Crystal & Symmetry & System & Theory & Remark & Result & experimental value \\
\hline
Pb3Hg2Se3Te2 & Cm & - & HISS+SOC & doubtful: it relaxed to a cell whose proportions differ from the given one's by over 8% & mean atomic volume 31.2 A^3/atom & - \\
CO$_{2}$ & R-3c & at a pressure of 2 GPa & r²SCAN+rVV10 & - & computed minimum direct band gap 7.551 eV & - \\
In$_{2}$GeS & I-42d & - & hybrid DFT (HSE06) & - & mean atomic volume 27.9 A^3/atom & - \\
In$_{3}$Ga$_{2}$N$_{4}$As & R3m & - & SevenNet-l3i5 (machine-learned potential) & without LO-TO splitting & highest optical phonon frequency at Γ 582 cm⁻¹ & - \\
chalcopyrite CdSnP$_{2}$ & I-42d & +2.25% shear, axes [001] and [100] & DD-RSH-CAM & - & computed E$_{gap}$ 1.08 eV & unstrained CdSnP2 (I-42d): band gap 1.16 eV (300 K, reflectance spectra) \\
Au & R-3m & - & DFT (r2SCAN) & - & ρ 18.63 g/cm^3; ⟨d$_{NN}$⟩ 2.890 Å; lattice parameter a 2.890 Å; c lattice constant 21.85 Å; closest interatomic contact involving gold 2.890 Å & Au (fcc, Fm-3m): density 19.32 g/cm³ (273 K) \\
barium strontium oxide BaSr$_{3}$O$_{3}$ & R3m & - & DFT (PBEsol) & - & v$_{L}$ (polycrystal) 3.846 km/s; transverse sound velocity v$_{t}$ of the polycrystalline aggregate 1.801 km/s; Θ$_{D}$ (elastic) 201.6 K & - \\
ruthenium germanide RuGe & P6/mmm & - & hybrid DFT (HSE06) & - & minimum optical phonon frequency ω$_{min}$ at the Γ point (imaginary modes negative) -177.8 cm⁻¹ & - \\
Sc2GeS & P63/mmc & - & HISS & - & computed E$_{gap}$ 0.00 eV & - \\
tungsten aluminum boride WAlB$_{4}$ & P6/mmm & - & rev-vdW-DF2 & doubtful: it includes the strain energy of another functional's geometry & ΔE$_{f}$ -0.09 eV/atom & - \\
Mg2AuSn & P4/mmm & - & PET-MAD-S 1.6 (machine-learned potential) & - & bulk modulus K 58 GPa & - \\
Ca$_{2}$Ti$_{2}$SnSiO$_{10}$ & C2 & +1.5% (010) biaxial strain & PET-OMAD-S (machine-learned potential) & - & mean atomic volume 12.5 A^3/atom & - \\
tungsten zirconium carbide WZr$_{3}$C$_{4}$ & Amm2 & - & r²SCAN+SOC & - & ΔE$_{f}$ -0.26 eV/atom & - \\
yttrium copper silicide YCu$_{2}$Si$_{2}$ & I4/mmm & - & PET-OMat-S (machine-learned potential) & without LO-TO splitting & highest optical phonon frequency at Γ 442 cm⁻¹ & - \\
lithium calcium arsenide LiCaAs & P4/nmm & - & DFT (PBEsol) & - & mean atomic volume 27.4 A^3/atom & - \\
yttrium aluminum gallium nitride Y$_{6}$AlGaN$_{2}$ & Fm-3m & +2.25% shear, axes [110] and [001] & DFT (PBEsol) & without LO-TO splitting & highest optical phonon frequency at Γ 445 cm⁻¹ & - \\
Sr$_{2}$RhAg intermetallic & P4/mmm & - & hybrid DFT (HSE06) & - & elastic stiffness c33 55.70 GPa; elastic stiffness c44 19.72 GPa; VRH Poisson's ratio 0.322; v$_{L}$ (polycrystal) 3.127 km/s; transverse sound velocity v$_{t}$ of the polycrystalline aggregate 1.602 km/s; Θ$_{D}$ (elastic) 178.6 K & - \\
Cs$_{2}$Mg$_{2}$SbBi & P4mm & - & optPBE-vdW & - & mean atomic volume 38.1 A^3/atom & - \\
InAlPAs & R3m & -0.5% biaxial strain in the (0001) plane & DSH & - & computed E$_{gap}$ 2.16 eV & - \\
lead oxide PbO$_{2}$ & I4$_{1}$/amd & ε$_{biax}$ = +3% in the (100) plane, all other strains zero & DFT (r2SCAN) & - & DOS within ~0.2 eV of E$_{F}$ 0.676 states/eV per atom; strain energy 21.51 meV/atom; average in-plane normal stress (+ tensile, − compressive) 6.621 GPa & - \\
sodium calcium lanthanum bromide NaCaLaBr$_{6}$ & P3 & - & DFT (PBEsol) & - & mean atomic volume 27.1 A^3/atom & - \\
Rb$_{2}$Li$_{2}$OBr$_{2}$ & I4/mmm & - & vdW-DF2 & - & electron effective mass 0.36 m_0 & - \\
strontium palladium gold silicide SrPdAuSi$_{2}$ & I-4m2 & +1.2% uniaxial deformation along [110] & MACE-MPA-0 (machine-learned potential) & - & strain energy 0.555 meV/atom; tension-positive uniaxial stress 0.755 GPa & - \\
Mg$_{2}$Hg$_{2}$S$_{3}$Se & P3m1 & - & DFT (r2SCAN) & - & electron effective mass 0.12 m_0 & - \\